{"compound": "cubic sodium strontium phosphide (NaSrP)", "space_group": "F4̄3m, #216", "method": "PET-MAD-S 1.6 (machine-learned potential)", "lowest optical phonon at the zone centre (negative if imaginary) [cm⁻¹]": 167.5, "mean lattice thermal conductivity at 300 K [W/(m K)]": 6.061, "mean lattice thermal conductivity at 300 K with a single isotope of each element [W/(m K)]": 6.074}
{"compound": "Ba3Ga3Ge2SbO14", "space_group": "P321", "method": "PBEsol", "static dielectric constant": 11.8}
{"compound": "trigonal Hf₃S₂Se₃Te", "space_group": "P3m1, #156", "system": "biaxially strained by -2.4% in the (0001) plane, cell otherwise fixed", "method": "rVV10", "remark": "without LO-TO splitting", "highest zone-center phonon frequency [cm-1]": 303}
{"compound": "trigonal CNNb₂W₂", "space_group": "P3m1, #156", "method": "HSE06", "lowest optical phonon at the zone centre (negative if imaginary) [cm⁻¹]": 68.71}